DFT results

Calculations on monoclinic Sn₂AlBa₂ in #12 with r²SCAN yield a cell volume per atom of 36.2 A^3/atom.

With PBE0, we obtain for the complex formed by a H interstitial defect and an O vacancy (Hᵢ–V_O) in sinoite (Si₂N₂O) (remark: the atom fills the vacancy) an Eb (positive means attraction) for V_O⁰ + Hᵢ¹⁺ ⇌ (V_O-Hᵢ)¹⁺ of 0.82 eV.